r2SCAN on HSE06 geometries gives the La_Zr-N_O complex in monoclinic zirconia in P21/c (charge +3, spin 1/2, on the O site with 3 Zr at a mean 2.09 Å, about C1 symmetry, nucleus: Zr with 7 O at 2.04 to 2.31 Å, 3.08 Å from the atom with the most spin) (remark: the isotropic part lacks core polarization; in a test radical the isotropic part was over 25% off the all-electron value) an axial ⁹¹Zr hyperfine coupling b (A∥ = a + 2b) of -2.46 MHz.

HSE06 predicts that the C_O-La_Hf complex in HfZrO4 (HZO) in Pc (polar orthorhombic phase, Hf and Zr in alternate (001) planes, charge 0, spin 1/2, on the O site with 2 Hf and 2 Zr at a mean 2.19 Å, about C1 symmetry, nucleus: Zr with 6 O at 2.05 to 2.18 Å and 1 C at 2.59 Å, 2.59 Å from the atom with the most spin) (remark: this charge is never the stable one; the isotropic part lacks core polarization) has an axial ⁹¹Zr hyperfine coupling b (A∥ = a + 2b) of -8.87 MHz.